{"formula": "AlNbO4", "sg": "P2/c", "xc": "DFT-r2SCAN", "root-mean-square displacement of Al along one axis at 0 K [Å]": 0.043, "root-mean-square displacement of Nb along one axis at 0 K [Å]": 0.032, "root-mean-square displacement of O along one axis at 0 K [Å]": 0.051}